DFT results

TiN(100) with one N at 2.1 Å depth replaced by S was studied in r2SCAN+rVV10 on rescaled rev-vdW-DF2 geometries (remark: the same calculation in rev-vdW-DF2 missed its lab check on pure metals), where its substitution energy (S taken from gaseous H2S minus H2, N returned to gaseous NH3 minus 3/2 H2) equals 2.98 eV and its solute segregation energy (zero at the corresponding site 4.3 Å deep, negative where this site is more stable) equals 0.24 eV.

As on O's site at the threading mixed (a+c) dislocation in ZnO [#186] (Burgers vector 1/3⟨11-23⟩, line along [0001], glide plane (1-100), lowest core structure found, one defect per 10.4 Å of line) was studied in DFT (r2SCAN), where its nearest-neighbor distance of As at the dislocation core, charge state +2 equals 1.80 Å, its net atomic charge of As at the dislocation core from Löwdin population analysis, charge state +2 equals -0.21 e, its local magnetic moment of As at the dislocation core, charge state +2 (Hirshfeld partitioning) equals 0.42 μB, its distance from the dislocation core center to the most stable site, q = +2 equals 4.6 Å and its ΔV/V (Voronoi) of its most favorable site in the clean core (q = +2) equals 7.8 %.